r2SCAN gives Ni$_3$Ge (space group P6$_3$/mmc, hexagonal) (+2.4% [1$\bar{1}$00] uniaxial strain) a mean transverse strain of -0.703 %.
HSE06 gives Sr$_3$SSe$_2$ (space group P$\bar{3}$m1, trigonal) (+1% [1$\bar{1}$00] uniaxial strain) a mean transverse strain of -0.249 %.
r2SCAN gives NbTi$_2$Si$_2$ (space group P4/mbm, tetragonal) (+3% [110] uniaxial strain) a mean transverse strain of -0.814 %.
r2SCAN+D3(BJ) predicts that Ga$_7$InSe$_6$S$_2$ (space group P3m1, trigonal) (-1% [11$\bar{2}$0] uniaxial strain) has a mean transverse strain of 0.215 %.
HSE06 gives chalcopyrite CdGeP$_2$ (-0.5% [001] uniaxial strain) a mean transverse strain of 0.174 %.
r2SCAN gives SnMgCuAgTe$_4$ (space group I$\bar{4}$, tetragonal) (-1% [001] uniaxial strain) a mean transverse strain of 0.391 %.
HSE06 predicts that Li$_4$OBr$_2$ (space group I4/mmm, tetragonal) (+2.25% [110] uniaxial strain) has a mean transverse strain of -0.680 %.
r2SCAN predicts that Al$_5$N$_2$P$_2$As (space group R3m, rhombohedral) (-1% [1$\bar{1}$00] uniaxial strain) has a mean transverse strain of 0.279 %.